Computed values

According to harmonic transition-state theory on r²SCAN+rVV10//rev-vdW-DF2, the elementary step Mo(C6H6)(CO)3* + * → Mo(C6H6)(CO)2* + CO* on Mo(110) (remark: the same calculation in rev-vdW-DF2 missed its lab check on barriers; it probably has a faster way to split) has a decadic logarithm of the forward rate coefficient in s⁻¹ at 200 °C of 8.3, a decadic logarithm of the forward rate coefficient in s⁻¹ at 300 °C of 9.2, a decadic logarithm of the forward rate coefficient in s⁻¹ at 400 °C of 9.8, a log10 kb (s⁻¹ per site, unit coverages) at 300 °C of 4.8 and a log10 γ at 300 °C, γ = reaction probability per gas-surface collision of 0.0. According to harmonic transition-state theory on rev-vdW-DF2, the reaction CHNC* → CH* + CN* on Rh(111) (remark: this method missed its lab check on barriers) has a decadic logarithm of the forward rate coefficient in s⁻¹ at 200 °C of 7.7, a decadic logarithm of the forward rate coefficient in s⁻¹ at 300 °C of 8.7, a decadic logarithm of the forward rate coefficient in s⁻¹ at 400 °C of 9.4 and a log10 kb (s⁻¹ per site, unit coverages) at 300 °C of 1.6. At the harmonic transition-state theory on r²SCAN+rVV10//rev-vdW-DF2 level, Ru(c-C(CH2CH2)CHCHCHCHCH)* → Ru* + c-C(CH2CH2)CHCHCHCHCH* on Ru(10-15) (remark: the same calculation in rev-vdW-DF2 missed its lab check on barriers; the barrier may be too low, as DFT didn't follow the whole path) shows a decadic logarithm of the forward rate coefficient in s⁻¹ at 200 °C of 2.0, a decadic logarithm of the forward rate coefficient in s⁻¹ at 300 °C of 3.8, a decadic logarithm of the forward rate coefficient in s⁻¹ at 400 °C of 5.1 and a log10 kb (s⁻¹ per site, unit coverages) at 300 °C of 5.7. At the harmonic transition-state theory on rev-vdW-DF2 level, the CH2CHCH2 + O → CH2CCH2 + OH reaction with all species adsorbed on Ir(111) (remark: this method missed its lab check on barriers) shows a log10 of the forward rate constant in s⁻¹ at 200 °C, per site at unit coverages of -0.7, a log10 of the forward rate constant in s⁻¹ at 300 °C, per site at unit coverages of 1.6, a log10 of the forward rate constant in s⁻¹ at 400 °C, per site at unit coverages of 3.3 and a log10 kb (s⁻¹ per site, unit coverages) at 300 °C of 3.4. According to harmonic transition-state theory on r²SCAN+rVV10//rev-vdW-DF2, the surface reaction CH2CH_ads → CH2C_ads + H_ads on TiN(100), N/Ti termination (remark: the same calculation in rev-vdW-DF2 missed its lab check on barriers) has a decadic logarithm of the forward rate coefficient in s⁻¹ at 200 °C of -0.4, a decadic logarithm of the forward rate coefficient in s⁻¹ at 300 °C of 1.7, a decadic logarithm of the forward rate coefficient in s⁻¹ at 400 °C of 3.1 and a log10 kb (s⁻¹ per site, unit coverages) at 300 °C of 9.4. According to harmonic transition-state theory on optB88-vdW//rev-vdW-DF2, the N2H4 + F → NH2NH + HF reaction with all species adsorbed on W(110) (remark: the same calculation in rev-vdW-DF2 missed its lab check on barriers; a lower minimum lies just before the saddle) has a log10 of the forward rate constant in s⁻¹ at 200 °C, per site at unit coverages of 5.6, a log10 of the forward rate constant in s⁻¹ at 300 °C, per site at unit coverages of 7.1 and a log10 of the forward rate constant in s⁻¹ at 400 °C, per site at unit coverages of 8.1. At the harmonic transition-state theory on RPBE//rev-vdW-DF2 level, the SiFN(CH3)2* → SiN(CH3)2* + F* step on ruthenium/silicon-terminated CsCl-type RuSi(110) shows a decadic logarithm of the forward rate coefficient in s⁻¹ at 200 °C of 7.7, a decadic logarithm of the forward rate coefficient in s⁻¹ at 300 °C of 8.9, a decadic logarithm of the forward rate coefficient in s⁻¹ at 400 °C of 9.7 and a log10 kb (s⁻¹ per site, unit coverages) at 300 °C of 10.5. According to harmonic transition-state theory on optB88-vdW//rev-vdW-DF2, the reaction Ni(tmeda)Cl2* → Ni(CH3N(CH2)CH2CH2N(CH3)CH3)Cl2* + H* on Al/Ni-terminated NiAl(110) precovered with 6.1 Cl per nm² (1.64 nm² cell, tmeda: tetramethylethylenediamine) (remark: the same calculation in rev-vdW-DF2 missed its lab check on clean surfaces' barriers; the search may have missed a lower arrangement of the layer; the barrier may be too low, as DFT didn't follow the whole path; may be too fast, as any rise to the separated fragments isn't counted) has a decadic logarithm of the forward rate coefficient in s⁻¹ at 200 °C of 0.8, a decadic logarithm of the forward rate coefficient in s⁻¹ at 300 °C of 3.0 and a decadic logarithm of the forward rate coefficient in s⁻¹ at 400 °C of 4.6.